Simulation summary

3C-SiC, rhodium incorporated on the silicon sublattice (Rh$_\text{Si}$), 3C polytype, charge 0, spin 1/2, about C3v symmetry, nucleus: Si with 4 C at 1.86 to 1.89 Å, 3.12 Å from the atom with the most spin, mean of 3 alike by hybrid DFT (HSE06) (remark: the isotropic part lacks core polarization) => smallest-magnitude principal value of the ²⁹Si hyperfine tensor -12.7 MHz, ²⁹Si A-tensor principal component of second-largest magnitude -13.4 MHz, ²⁹Si HF tensor principal value A$_{ii}$ (largest in magnitude) -17.1 MHz
reaction Ru(EtCp)(dmpd)* → Ru(EtCp)* + dmpd* on Ru(0001) precovered with 3.8 NH per nm², 1.59 nm² cell, dmpd: 2,4-dimethylpentadienyl by RPBE//rev-vdW-DF2 (remark: the barrier may be too high, as the path starts above the reactants' lowest state; the path may rise further; only an estimate, as no saddle converged; the reactant is unbound in this method, so this means little) => activation barrier relative to the adsorbed reactant 2.43 eV
H interstitial in an amorphous In-Sn mixed oxide (In:Sn = 9:1 by moles of metal), averaged over 11 sites with 2 In around the site, E$_F$ at the CBM, relative to ½H$_2$ by hybrid DFT (HSE06) (remark: a learned potential made the glass; not checked against measurements) => defect formation energy for q = -1, with only the hydride counted at q = -1 1.77 eV
monoclinic InGaZnO$_4$ (P2/m, monoclinic), rhenium incorporated on the gallium sublattice (Re$_\text{Ga}$), Ga and Zn ordered in rows, charge +1, spin 3/2, about C1 symmetry, nucleus: Ga with 4 O at 1.88 to 1.92 Å, 3.18 Å from the atom with the most spin by r2SCAN on HSE06 geometries (remark: the isotropic part lacks core polarization; in a test radical the isotropic part was over 25% off the all-electron value) => isotropic hf interaction constant a of ⁶⁹Ga 63.7 MHz, axial hyperfine coupling constant b of ⁶⁹Ga (with A∥ = a + 2b) 1.69 MHz
ZrSiO4 (I41/amd), vacancy of O next to interstitial H, charge +1 by DFT (r2SCAN) (remark: the H fills the vacancy) => q$_{Bader}$(O) averaged over 4 atoms 2.8 Å from the defect center -1.48 e, q$_{Bader}$(O) averaged over 2 atoms 3.1 Å from the defect center -1.48 e, Q_Si (Bader, single atom at r = 3.2 Å from the defect centre) 3.18 e, Q_O (Bader, single atom at r = 3.3 Å from the defect centre) -1.48 e, Q_Si (Bader, single atom at r = 4.0 Å from the defect centre) 3.18 e, Q_O (Bader, single atom at r = 4.2 Å from the defect centre) -1.46 e
Ag_2 cluster supported on a MoSe$_2$ monolayer, minimum-energy configuration found, non-reacted with the surface by DFT (PBEsol) (remark: the same calculation in r2SCAN+rVV10 missed its lab check) => energy gain per atom on clustering of isolated adatoms (positive if clustering is favorable) 0.54 eV, single-atom removal energy, referenced to an isolated adatom on the surface 1.09 eV, formation energy per atom with respect to bulk metal 1.73 eV, E$_{bind}$ per atom, free-atom reference (positive = stable) 1.36 eV
isolated Ge adatom on the bare InP(110) surface by HSE06//r2SCAN+rVV10 (remark: the same calculation in r2SCAN+rVV10 missed its lab check on barriers) => adatom migration barrier for hopping in the most favorable direction 0.335 eV, hopping diffusion barrier E$_{hop}$ along the next-easiest direction after the easiest 0.660 eV
the reaction Co(iPr-amd)2* + O* → Co(iPr-amd)* + CH3CH(CH3)NC(CH3)(O)NCH(CH3)CH3* on Co(0001), iPr-amd: N,N'-diisopropylacetamidinate by harmonic transition-state theory on r2SCAN+rVV10//rev-vdW-DF2 (remark: the same calculation in rev-vdW-DF2 missed its lab check on barriers; its magnetic state may differ from rev-vdW-DF2's; close to its periodic image, so may depend on the cell's size; the barrier may be too low, as DFT didn't follow the whole path; the barrier may be far too high, as the path may not begin at the reactant's lowest pose; only an estimate, as no saddle converged) => log₁₀(k$_1$/s⁻¹), forward step, per site with θ = 1 for each adsorbed reactant, T = 200 °C -17.3, log₁₀(k$_1$/s⁻¹), forward step, per site with θ = 1 for each adsorbed reactant, T = 300 °C -12.7, log₁₀(k$_1$/s⁻¹), forward step, per site with θ = 1 for each adsorbed reactant, T = 400 °C -9.5, log10 of the reverse rate constant in s⁻¹ at 300 °C, per site at unit coverages -9.4
cubic Al$_4$Sb$_3$As (P-43m, cubic), zinc interstitial defect (Zn$_\text{i}$), ordered alloy by r2SCAN+rVV10 with HSE06 band edges (remark: a lower state may be missing) => ZPL position for hole capture by a center of charge 0 0.77 eV, structural relaxation energy after a defect of charge 0 captures a hole 0.05 eV, emission linewidth at 300 K for hole capture by the 0 charge state 0.12 eV
unpassivated germanium (100) in the p(2×2) tilted-dimer structure, surface Ge atom (bonded to 3 Ge, and to N of the adsorbate; 0.5 Å below the adsorbate-free surface's top heavy atom) beside intact adsorbed NMe3, at a coverage of 0.78/nm² by HSE06 ΔSCF on r2SCAN+rVV10 geometries (remark: a 3p hole stands in for the 3d one) => Ge 3d5/2 core-level binding energy (CLBE, from the surface's pre-adsorption vacuum level, aligned to one measured peak) 34.25 eV, Ge 3d5/2 binding energy shift relative to the substrate peak 0.43 eV
clean Si(100)-p(2×2) asymmetric-dimer surface after addition of 13.5 F/nm², one impact of a neutral 35 eV Ar atom, perpendicular impact on a slab at 0 K, lateral offsets of 0.72 Å from F lying 1.0 Å above the uppermost host atom and 1.81 Å from Si lying 0.2 Å below it, depth positive below that atom by r2SCAN molecular dynamics (remark: one trajectory, not a mean) => net potential-energy increase ΔE$_p$ after 299.3 fs 18.87 eV, net potential-energy increase ΔE$_p$ after 466.9 fs 14.33 eV
interstitial H near the interfaces of ZrO$_2$ over SiO$_2$ on Si(001), 2.4 Å into a-ZrO$_2$ from interface 2 (first SiO$_2$-ZrO$_2$ interface), bonded to 1 O for q = +1, to 2 Zr for q = -1 by DFT (r2SCAN) (remark: one site in one model; one charge is only metastable; the H stays a proton, with its electrons on the stack's own atoms; the same calculation in HSE06 missed its lab check) => trap energy E$_T$ − E$_V$ for the 0/-1 transition, referenced to the Si valence band -0.23 eV
reaction Ni(EtCp)2* → Ni(EtCp)* + (EtCp)* on Ni/Si-terminated NiSi(111) precovered with 3.9 CH3 per nm², supercell area of 1.54 nm² by rev-vdW-DF2 (remark: this method missed its lab check on clean surfaces' barriers; a lower path may have been missed; any barrier to entering the layer is left out; DFT didn't follow the whole path) => transition-state energy referenced to the vapour-phase reactant -0.33 eV
gaseous Y(NH2)(OiPr)2, name: amidodiisopropoxoyttrium by ωB97X-D3(BJ) => zero point energy (ZPE) 5.989 eV
the reaction SiBrCH3* → SiCH3* + Br* on Si-terminated Mo5Si3(110) by r2SCAN+rVV10//rev-vdW-DF2 (remark: not checked against measurements) => ΔE of reaction with adsorbates at infinite separation -0.57 eV
am-Al$_2$O$_3$ with a surface OH concentration of 7.2 per nm², C atom (bonded to 2 H, N and C) of intact adsorbed EtNH2, at a coverage of 0.90/nm² by r2SCAN ΔSCF on r2SCAN+rVV10 geometries (remark: one small patch, and a learned potential made the glass; the surface is metastable, as it has a lower form) => C 1s core-level binding energy (CLBE, from the surface's pre-adsorption vacuum level, aligned to one measured peak) 291.71 eV